DFT results

SevenNet-l3i5 (machine-learned potential) run on antiperovskite Co₄N, lattice fixed to that of Mn₄N finished: bulk modulus = 197 GPa
PBEsol run on YSc2InN4 in I4/mmm finished: bulk modulus = 190 GPa
PBEsol run on AlIn₂Sb₂As in P3m1, No. 156 finished: bulk modulus = 50 GPa
MACE-MPA-0+D3(BJ) (machine-learned potential) run on HfSSe in P3m1, No. 156 finished: bulk modulus = 36 GPa
SevenNet-l3i5 (machine-learned potential) run on PNbO₄ in Cmmm, No. 65 finished: bulk modulus = 290 GPa
PBEsol run on ZnFe₃C in Pm3̄m, No. 221 (remark: doubtful) finished: bulk modulus = 241 GPa
PET-OMat-S (machine-learned potential) run on AlGaInP₃ in P3m1, No. 156, lattice fixed to that of InGaAlAs₃ finished: bulk modulus = 38 GPa
MACE-MPA-0 (machine-learned potential) run on body-centered cubic V finished: bulk modulus = 185 GPa; vs measured: bulk modulus 157 GPa (adiabatic)
EAM (force field) run on NiPdCoFe in Pmmm, No. 47 finished: bulk modulus = 155 GPa
LDA run on SiGe in P-3m1 finished: bulk modulus = 82 GPa
PET-MAD-S 1.6 (machine-learned potential) run on AlGa₃Sc₃N₇ in Cm, No. 8 finished: bulk modulus = 218 GPa
EAM (force field) run on Pd₄PtCo₄Fe₃ in Pmm2, No. 25 finished: bulk modulus = 184 GPa
PBEsol run on TaNbN2 in Imm2 finished: bulk modulus = 351 GPa
MACE-MPA-0 (machine-learned potential) run on Hf3Sn3N8 in R-3m finished: bulk modulus = 161 GPa
SevenNet-l3i5 (machine-learned potential) run on MoTiN₂ in Pmm2, No. 25 finished: bulk modulus = 260 GPa
SevenNet-0 (machine-learned potential) run on Ni₂W₃ in P4/mmm, No. 123 finished: bulk modulus = 297 GPa
PBEsol run on B20 CoGe in P213 finished: bulk modulus = 188 GPa
PET-OMat-S (machine-learned potential) run on NbCrN₂ in R3̄m, No. 166 finished: bulk modulus = 288 GPa
PBEsol run on B2 ScPt in Pm-3m finished: bulk modulus = 151 GPa
PET-OMat-S (machine-learned potential) run on Mg₃SeTe₂ in P3̄m1, No. 164 finished: bulk modulus = 50 GPa
PET-OMAD-S+D3(BJ) (machine-learned potential) run on cubic AlN in F4̄3m, No. 216 finished: bulk modulus = 201 GPa; vs measured: AlN (wurtzite, P63mc): bulk modulus 210 GPa (300 K, adiabatic, derived from single-crystal stiffnesses)
SevenNet-0+D3(BJ) (machine-learned potential) run on AuNa₄KSb₂ in R3̄m, No. 166 finished: bulk modulus = 23 GPa
PET-MAD-S 1.6 (machine-learned potential) run on palmierite-type V₂Sr₃O₈ finished: bulk modulus = 90 GPa
MACE-MPA-0 (machine-learned potential) run on In2GaAlS6 in R3 finished: bulk modulus = 80 GPa
PBE run on face-centered cubic Pt finished: bulk modulus = 246 GPa; vs measured: bulk modulus 278.3 GPa (fcc)
PET-OMat-S (machine-learned potential) run on ZrHf₂CN₂ in C2, No. 5, C2 ordering finished: bulk modulus = 239 GPa
r²SCAN run on skutterudite IrSb₃ finished: bulk modulus = 108 GPa; vs measured: bulk modulus 105 GPa (skutterudite)
PW91 run on InScN₂ in P4/mmm, No. 123 finished: bulk modulus = 181 GPa
MACE-MPA-0 (machine-learned potential) run on MnPtPd2Fe4 in Pmmm finished: bulk modulus = 154 GPa
SevenNet-l3i5 (machine-learned potential) run on AlYLa₂O₆ in R3̄, No. 148 finished: bulk modulus = 142 GPa
MACE-MPA-0 (machine-learned potential) run on B₃Al₃As₃Bi₂Sb in Cm, No. 8 finished: bulk modulus = 68 GPa
PET-OMAD-S (machine-learned potential) run on AlIn₃As₄ in P3m1, No. 156 finished: bulk modulus = 56 GPa